At the r2SCANh level, chalcopyrite CuBSe₂ shows a high-frequency dielectric constant of 8.05, a wavenumber of the lowest optical phonon at the Γ point of 78 cm^-1 and a maximum zone-center phonon frequency with LO-TO splitting of 613 cm^-1. At the r2SCANh level, BaSnGe₃O₉ (P-6c2, hexagonal) shows a high-frequency dielectric constant of 2.93, a wavenumber of the lowest optical phonon at the Γ point of 55 cm^-1 and a maximum zone-center phonon frequency with LO-TO splitting of 935 cm^-1. According to DFT-r2SCAN, cadmium carbodiimide (CdCN₂) (R-3m, rhombohedral) has a high-frequency dielectric constant of 4.14, a wavenumber of the lowest optical phonon at the Γ point of 195 cm^-1, a maximum zone-center phonon frequency with LO-TO splitting of 2222 cm^-1 and an average frequency of the IR-active modes of 209 cm^-1. According to HSEsol, half-Heusler ZrPtSn has a high-frequency dielectric constant of 14.48, a wavenumber of the lowest optical phonon at the Γ point of 174 cm^-1 and a maximum zone-center phonon frequency with LO-TO splitting of 217 cm^-1. At the DFT-r2SCAN level, La₃InTe₆ (Cmc2₁, orthorhombic) shows a high-frequency dielectric constant of 8.50. At the HSE06, on the structure from r2SCAN level, Gd₃ScO₆ (Cmc2₁, orthorhombic) shows a high-frequency dielectric constant of 3.97. According to r2SCANh, KLaO₂ (R-3m, rhombohedral) has a high-frequency dielectric constant of 3.34, a wavenumber of the lowest optical phonon at the Γ point of 90 cm^-1 and a maximum zone-center phonon frequency with LO-TO splitting of 499 cm^-1. At the DFT-r2SCAN level, Sc2HfO5 (Cmcm) shows a high-frequency dielectric constant of 3.88, a wavenumber of the lowest optical phonon at the Γ point of 90 cm^-1 and a maximum zone-center phonon frequency with LO-TO splitting of 829 cm^-1. At the r2SCANh level, Zn2SiO4 (Pbca) shows a high-frequency dielectric constant of 3.07, a wavenumber of the lowest optical phonon at the Γ point of 59 cm^-1 and a maximum zone-center phonon frequency with LO-TO splitting of 1021 cm^-1. At the DFT-HSE06 level, Mo₃Sb₂O₁₂ (P2₁/c, monoclinic) shows a high-frequency dielectric constant of 3.94, a wavenumber of the lowest optical phonon at the Γ point of 29 cm^-1 and a maximum zone-center phonon frequency with LO-TO splitting of 1038 cm^-1. At the DFT-HSE06 level, Hg2Nb2O7 (Fd-3m) shows a high-frequency dielectric constant of 5.99, a wavenumber of the lowest optical phonon at the Γ point of -130 cm^-1 and a maximum zone-center phonon frequency with LO-TO splitting of 892 cm^-1. According to DFT-r2SCAN, olivine magnesium orthogermanate has a high-frequency dielectric constant of 3.00, a lowest optical phonon frequency of 79 cm^-1, a maximum zone-center phonon frequency with LO-TO splitting of 869 cm^-1 and a reciprocal effective permittivity for polarons (1/ε∞ − 1/ε0) of 0.200. At the r2SCANh level, w-aluminium nitride shows a high-frequency dielectric constant of 4.09, a wavenumber of the lowest optical phonon at the Γ point of 253 cm^-1 and a maximum zone-center phonon frequency with LO-TO splitting of 937 cm^-1. When AlN (P63mc) is measured, the electronic permittivity is 4.6. According to r2SCAN0, Sr2Hf7O16 (R-3) has a high-frequency dielectric constant of 3.84, a wavenumber of the lowest optical phonon at the Γ point of 100 cm^-1 and a maximum zone-center phonon frequency with LO-TO splitting of 812 cm^-1. According to r2SCANh, SrCaLaBiO6 (Pc) has a high-frequency dielectric constant of 3.95, a wavenumber of the lowest optical phonon at the Γ point of 71 cm^-1 and a maximum zone-center phonon frequency with LO-TO splitting of 635 cm^-1. According to DFT-HSE06, bismuth orthoborate (BiBO₃) (P2₁/c, monoclinic) has a high-frequency dielectric constant of 3.87, a wavenumber of the lowest optical phonon at the Γ point of 54 cm^-1, a maximum zone-center phonon frequency with LO-TO splitting of 1377 cm^-1 and an average frequency of the IR-active modes of 138 cm^-1. According to HSE06, on the structure from r2SCAN, Ba₂Cu(AsO₄)₂ (C2/m, monoclinic) has a high-frequency dielectric constant of 2.81. At the DFT-r2SCAN level, ScGaO3 (C2/m) shows a high-frequency dielectric constant of 3.85, a lowest optical phonon frequency of 95 cm^-1, a maximum zone-center phonon frequency with LO-TO splitting of 798 cm^-1 and a reciprocal effective permittivity for polarons (1/ε∞ − 1/ε0) of 0.1792. According to DFT-r2SCAN, Ag₂BiO₃ (Pnn2, orthorhombic) has a high-frequency dielectric constant of 8.47, a wavenumber of the lowest optical phonon at the Γ point of 21 cm^-1 and a maximum zone-center phonon frequency with LO-TO splitting of 513 cm^-1. According to HSE06, on the structure from r2SCAN+U, Rb₂VO₃ (Cmce, orthorhombic) has a high-frequency dielectric constant of 2.90. According to r2SCANh, indium digermanate (In₂Ge₂O₇) (Fd-3m, cubic) has a high-frequency dielectric constant of 4.06, a wavenumber of the lowest optical phonon at the Γ point of 52 cm^-1 and a maximum zone-center phonon frequency with LO-TO splitting of 838 cm^-1. At the DFT-r2SCAN level, CuZn2GaS4 (I-42m) shows a high-frequency dielectric constant of 6.29, a wavenumber of the lowest optical phonon at the Γ point of 87 cm^-1, a maximum zone-center phonon frequency with LO-TO splitting of 379 cm^-1 and an average frequency of the IR-active modes of 279 cm^-1. According to DFT-r2SCAN, SrCu₂O₂ (I4₁/amd, tetragonal) has a high-frequency dielectric constant of 5.56, a wavenumber of the lowest optical phonon at the Γ point of 57 cm^-1 and a maximum zone-center phonon frequency with LO-TO splitting of 651 cm^-1. According to DFT-r2SCAN, Ca₃MoO₆ (P2₁/c, monoclinic) has a high-frequency dielectric constant of 4.40, a wavenumber of the lowest optical phonon at the Γ point of 85 cm^-1 and a maximum zone-center phonon frequency with LO-TO splitting of 780 cm^-1. At the DFT-r2SCAN level, pyrochlore bismuth tin oxide (Fd-3m, cubic) shows a high-frequency dielectric constant of 5.39, a wavenumber of the lowest optical phonon at the Γ point of -77 cm^-1 and a maximum zone-center phonon frequency with LO-TO splitting of 714 cm^-1. At the r2SCAN0 level, LaYO₂(O₂) (Cm, monoclinic) shows a high-frequency dielectric constant of 3.61, a wavenumber of the lowest optical phonon at the Γ point of 121 cm^-1 and a maximum zone-center phonon frequency with LO-TO splitting of 962 cm^-1. At the DFT-HSE06 level, ilmenite-type lithium metaniobate (R-3, rhombohedral) shows a high-frequency dielectric constant of 3.90, a wavenumber of the lowest optical phonon at the Γ point of 170 cm^-1 and a maximum zone-center phonon frequency with LO-TO splitting of 842 cm^-1. As measured, LiNbO3 (R3c) has an electronic permittivity of 4.5 (single crystal, at 1060 nm, square of refractive index at 1.06 um). According to HSE06, on the structure from r2SCAN, BaAg(SO₄)₂ (C2/m, monoclinic) has a high-frequency dielectric constant of 3.11. At the r2SCANh level, DyO(NO3) (Aem2) shows a high-frequency dielectric constant of 2.90, a wavenumber of the lowest optical phonon at the Γ point of 78 cm^-1 and a maximum zone-center phonon frequency with LO-TO splitting of 1711 cm^-1. At the DFT-HSE06 level, Ga₂Ge₂O₇ (C2/c, monoclinic) shows a high-frequency dielectric constant of 3.12, a wavenumber of the lowest optical phonon at the Γ point of 93 cm^-1 and a maximum zone-center phonon frequency with LO-TO splitting of 989 cm^-1. According to DFT-HSE06, pyrochlore lanthanum dititanate (Fd-3m, cubic) has a high-frequency dielectric constant of 5.04, a wavenumber of the lowest optical phonon at the Γ point of -112 cm^-1 and a maximum zone-center phonon frequency with LO-TO splitting of 733 cm^-1. At the HSEsol level, ordered Ba₀.₅Sr₀.₅O (R-3m, rhombohedral) shows a high-frequency dielectric constant of 3.60, a wavenumber of the lowest optical phonon at the Γ point of 79 cm^-1 and a maximum zone-center phonon frequency with LO-TO splitting of 452 cm^-1.